| compound | symmetry | system | theory | result |
|---|---|---|---|---|
| LiMoOsAl | F-43m, #216 | - | DFT (PBEsol) | minimum optical phonon frequency ω_min at the Γ point (imaginary modes negative) 190.5 cm^-1 |
| GaAsO4 | C222_1, #20 | keeping the GaPO4 lattice | PBE0 | calculated lowest direct bandgap 6.267 eV |